Calculated properties

SnO2(110) (rutile), hydroxylated, with 4.7 terminal OH/nm² and 4.7 bridging OH/nm², surface O atom (bonded to Sn, and to W of the adsorbate; 0.1 Å above the adsorbate-free surface's top heavy atom) beside the adsorbed product of the step O-H* + WF6 → O-WF5* + HF, surface coverage 0.78 nm⁻² / r²SCAN+rVV10 (remark: the product may have lower forms) / interatomic distance between bonded O and Sn atoms 2.07 Å / oxygen–tungsten bond distance to the adsorbate 1.78 Å
isolated Cl atom on unsupported monolayer MoS2 (1H phase) with one upper-surface S vacancy / r²SCAN+rVV10 (remark: r2SCAN+rVV10 missed the one such barrier measured; bonds of the sheet break open; new bonds form within the sheet; the guest pulls one of the sheet's atoms from its place) / E(TS) − E(sheet) − E(free atom) for passage through the sheet 3.41 eV / permeation transition-state energy relative to ½ Cl2 4.69 eV / energy relative to an adatom on the pristine sheet, at the transition state for passing through 4.23 eV
gas-phase formation of TiHCl3 and Si(CH3)4 from Ti(CH3)Cl3 and SiH(CH3)3 via ligand exchange / transition-state theory with Eckart tunneling on ωB97M-V//ωB97X-D3(BJ) (remark: not checked against measurements) / high-pressure-limit log₁₀(reaction efficiency per collision) at 100 °C -23.8 / high-pressure-limit log₁₀(reaction efficiency per collision) at 200 °C -20.2 / high-pressure-limit log₁₀(reaction efficiency per collision) at 300 °C -17.8 / high-pressure-limit log₁₀(reaction efficiency per collision) at 400 °C -16.1
exchange reaction CrO2Cl2(g) + SiH3N(CH3)2(g) → CrO2(N(CH3)2)Cl(g) + SiH3Cl(g) / PW6B95-D3(BJ)//ωB97X-D3(BJ) (remark: not checked against measurements) / enthalpy of reaction at 298 K -67.3 kJ mol⁻¹
amorphous HfO2 with an OH surface density of 6.7 per nm², recoil ejection of H from the surface, single trajectory, topmost H bonded to 1 surface O atom and given 6.176 eV of kinetic energy along the outward normal, 1.19 nm² supercell, T = 0 K / r²SCAN molecular dynamics (remark: a learned potential made the glass) / maximum attractive force on the departing H atom 5.39 eV/Å / H height change z − z0 at the peak restoring force 0.70 Å / polar angle of the outgoing velocity as the H comes free 75 degrees / tangential kinetic energy of the hydrogen atom as it breaks free of the surface 0.66 eV / slab kinetic energy as the H atom clears the surface 0.08 eV / maximum substrate atom displacement at the moment of H escape 0.28 Å
isolated B atom on unsupported monolayer WS2 (1H phase) with one upper-surface S vacancy / transition-state theory on rev-vdW-DF2 on r²SCAN+rVV10 geometries (remark: not checked against measurements; bonds of the sheet break open; only between two bound sites, not for getting free; rough, by a factor of ten or more; no tunnelling) / lg k (s⁻¹) for through-sheet crossing from the site reached on landing from above, 25 °C -36.2 / lg k (s⁻¹) for through-sheet crossing from the site reached on landing from above, 400 °C -8.8
the reaction Mo(CH3NCH2)* → Mo* + CH3NCH2* on Si-terminated Mo5Si3(110) / r²SCAN+rVV10//rev-vdW-DF2 (remark: this method puts whole depositions too far uphill) / reaction energy at infinite separation of the adsorbed species -0.03 eV
amorphous In-Ga-Zn-O (In:Ga:Zn = 10:1:1), In atom (bonded to 5 O; 3.16 Å from the defect) at an O vacancy holding one H (charge -1; as H on metal; the missing O was bonded to 4 In; nearest metals In at 2.0 Å, In at 2.5 Å, In at 2.5 Å, Ga at 2.7 Å and In at 3.2 Å) / DFT (r2SCAN) (remark: not checked against measurements; a learned potential made the glass; it may ionize in a larger cell; metals trap two of the electrons, and in HSE06 such forms are almost never as stable as charge +1; includes a lasting rearrangement of the glass; without the cell's charged background, about 0.2 eV higher per unit of positive charge; with the core hole its sign may differ) / ΔEB(In 1s, initial state) with respect to the pristine-film In average 0.34 eV / In 1s BE shift (initial state only, same atom, defective minus pristine) 0.15 eV
monoclinic zirconium dioxide (P2_1/c), gallium atom occupying a zirconium lattice site adjacent to a hafnium atom occupying a zirconium lattice site, charge 0, spin 1/2, about C1 symmetry, nucleus: O with 1 Ga at 1.91 Å and 2 Zr at 2.03 to 2.15 Å, 2.74 Å from the atom with the most spin / hybrid DFT (HSE06) (remark: a lower, rearranged state exists) / spin-up minus spin-down p occupation in the atom's PAW sphere 0.016 electrons
β-Ga2O3 (C2/m), Ti on Ga's site next to a vacancy of O, on the Ga site with 6 O neighbours at a mean 2.00 Å and the O site with 3 Ga neighbours at a mean 1.87 Å, net spin 0 μB at charge +1 and 1 μB at charge 0 / DFT (r2SCAN) (remark: the pair isn't bound at some charges; the host also self-traps holes; such barriers missed their lab check, and real ones can be far lower) / classical thermal barrier for hole capture from the 1D configuration-coordinate model, starting charge state 0 0.92 eV
HF-induced cleavage of the Si-C bond of SiF3-C2H5 in water (cluster model of an as-deposited or plasma-treated low-k film), plus 3 explicit H2O, etchant conc. 1 M, proceeding associatively / r²SCAN-D4/SMD//B3LYP-D4 (remark: this method missed its lab check) / maximum Gibbs energy rise from the reactants or any minimum to a later transition state at 25 °C 118.7 kJ mol⁻¹ / log10 of the per-bond transition state theory rate in s⁻¹ at 25 °C in 1 M etchant -8.0
amorphous In-Ga-Zn-O (In:Ga:Zn = 5:1:6), In atom (bonded to 6 O; 3.68 Å from the defect) at interstitial H (charge -1; as a hydroxyl; nearest metals In at 2.7 Å, Zn at 2.7 Å, Ga at 2.8 Å, Zn at 2.8 Å and Zn at 3.3 Å) / DFT (r2SCAN) (remark: not checked against measurements; a learned potential made the glass; it may ionize in a larger cell; metals trap two of the electrons, and in HSE06 such forms are almost never as stable as charge +1; without the cell's charged background, about 0.2 eV higher per unit of positive charge; with the core hole its sign may differ) / ΔEB(In 1s, initial state) with respect to the pristine-film In average 0.07 eV / In 1s BE shift (initial state only, same atom, defective minus pristine) 0.07 eV
CoSi2 growth on Co/Si-terminated CoSi2(110) by thermal ALD with sequential pulses of Co(iPr2DAD)2 and Si2H6, doses: 10 Pa for 2 s then 100 Pa for 10 s, with 5 s purges, iPr-dad: 1,4-diisopropyl-1,4-diazabutadiene / a mean-field microkinetic model on optB88-vdW//rev-vdW-DF2 (worse than guessing on published processes) (remark: this model missed its lab check; the model has no sink for the precursor's carbon, so any that stays limits growth; no growth of CoSi2, with solid C favoured; that may be false, as this functional puts deposition too far uphill) / net per-cycle Co growth at 200 °C 0.00 atoms/nm² / net per-cycle Si growth at 200 °C 0.00 atoms/nm² / net per-cycle Co growth at 300 °C 0.00 atoms/nm² / net per-cycle Si growth at 300 °C 0.00 atoms/nm² / net per-cycle Co growth at 400 °C 0.00 atoms/nm² / net per-cycle Si growth at 400 °C 0.00 atoms/nm²
reaction Hf(cyclo[CCHCHCHCH])Cp(NH)* → Hf(cyclo[CCHCHCHCH])(Cp)* + NH* on Hf/N-terminated HfN(100) / optB88-vdW//rev-vdW-DF2 (remark: this method puts whole depositions too far uphill) / reaction energy at infinite separation of the adsorbed species 1.82 eV
Ta(110) with 4.9 Cl/nm² on the terrace, etch step *TaCl2 + *Cl → TaCl3(g) (the Ta is an adatom, and takes Cl from the terrace), 1.23 nm² supercell / rev-vdW-DF2//r²SCAN+rVV10 (remark: not checked against measurements; a higher saddle may lie on the way) / activation energy 0.45 eV / overall activation barrier including product desorption (maximum energy increase from any state to a subsequent one) 4.85 eV
reaction HCl + In(NH2)2(NH3)(NHIn(NH2)2(NH3)) → InCl(NH2)2(NH3) + In(NH2)3(NH3) in aqueous solution, un-ionized molecules at 1 M in pure water, without explicit solvation / PBE0-D3(BJ)/SMD//B3LYP-D4 (remark: checked against only a few measurements) / ΔG at 25 °C -120.1 kJ mol⁻¹